Calculated properties

Task: estimate the r2SCAN meta-GGA result for Cr2 O6 Rh1 (P42/mnm).
Answer: average volume per atom 9.7 Å3/atom

Task: estimate the r2SCAN meta-GGA result for Ba2 Ga2 In2 O3 Sc8 (I4/mmm).
Answer: density ρ 4.93 g/cm^3, cohesive energy Ec 4.76 eV per atom and electronic DOS g(EF) 0.258 per eV per atom

Q: What does r2SCAN meta-GGA give for Er3Rh2Ge3 (Cmcm)?
A: The modulus of elasticity in shear is 55 GPa and the Young modulus is 142 GPa.

Q: What does r2SCAN meta-GGA give for Zr2NbGe2 (Cmmm)?
A: The mean formation energy of a set of vacancies is 1.95 eV.

Q: What does r2SCAN meta-GGA give for the (010) surface of K2CuHgInS4 (C2/c)?
A: The ionisation energy is 4.79 eV.

Task: estimate the r2SCAN meta-GGA result for Mg1 Sr1 Te2 (R-3m).
Answer: net magnetization 0.00 μB per atom

Task: estimate the r2SCAN meta-GGA result for a Lu1 N4 Pa3(0 0 1) slab (P4/nmm).
Answer: specific surface energy 1.59 J/m²

Task: estimate the HSE06 hybrid DFT result for Mo1 N2 P2 W1 (Pmc21).
Answer: average volume per atom 12.1 Å3/atom

Task: estimate the r2SCAN-L result for NiAs-type PtBi (P63/mmc).
Answer: ΔEf -0.27 eV per atom

Task: estimate the r2SCAN meta-GGA result for Cd1 Cu1 Ga1 S3 (Cm).
Answer: ΔEf -0.72 eV per atom

Q: What does HSEsol give for Br6 Th1 Tl2 (C2/c)?
A: The net magnetization is 0.00 μB per atom.

Q: What does HSE06 hybrid DFT give for Cu2WTe4 (I-42m)?
A: The theoretical minimum vertical gap between the valence and conduction bands is 1.23 eV.

Task: estimate the HSE06+D3 result for Sb1 Sc1 Te3 (Pnma).
Answer: theoretical E_gap 1.07 eV

Task: estimate the r2SCAN meta-GGA result for a trirutile Ta2VO6(1 1 0) slab.
Answer: r2SCAN molecular adsorption energy of CH4 -0.30 eV

Task: estimate the r2SCAN+D4 result for Ag1 Rh1 Te4 (P2/m) (non-spin-polarized).
Answer: ΔEf -0.24 eV per atom

Q: What does r2SCAN meta-GGA give for GeSi38BC39As (P1)?
A: The bulk elastic modulus is 223 GPa.